Calculated properties

compound  space group  system  functional  remark  result
trigonal Zn2SeS  P3m1  S antisite on the Se site (S_Se), at the allowed chemical potentials that minimize its formation energy  r2SCAN with HSE06 band edges  -  defect formation energy at mid-gap -0.05 eV
orthorhombic ZrRuP  -  -  DFT (r2SCAN)  -  shortest Ru–P distance 2.40 Å; shortest Zr–P distance 2.75 Å
monoclinic HfO2  P21/c  Sn on Hf's site next to Ta on Hf's site  DFT (r2SCAN)  -  ε(-/+) − Ev 3.56 eV
kagome Fe3Sn2  R-3m  Bi at infinite dilution  DFT (r2SCAN)  it replaces Sn  solution energy at the solubility limit 0.65 eV; misfit volume ΔV 3.5 Å³ per solute atom